First-principles data

At the DFT-PBEsol level, phosphorus on the nitrogen site (PN) (site 3 of 4) in rhombohedral Ti3Hf4N7 [R-3m, #166] (14.3% P substitution) shows a near-Fermi-level density of states (DOS, window half-width ≈ 0.4 eV) of 0.381 states/eV per atom.
According to DFT-r2SCAN, hexagonal SnInTi6 [P-6m2, #187] has a near-Fermi-level density of states (DOS, window half-width ≈ 0.4 eV) of 1.013 states/eV per atom.
At the DFT-r2SCAN level, rhombohedral NbSi3C4 [R3m, #160] (remark: doubtful: the average over energy may be far from the value at the Fermi level itself, and can even change the other way) shows a near-Fermi-level density of states (DOS, window half-width ≈ 0.4 eV) of 0.266 states/eV per atom.
At the DFT-r2SCAN level, oxygen on the nitrogen site (ON) (next to 4 Hf and 2 Ti) in tetragonal Ti2HfN3 [I4/mmm, #139] (substitution level 1/15) shows a near-Fermi-level density of states (DOS, window half-width ≈ 0.4 eV) of 0.379 states/eV per atom.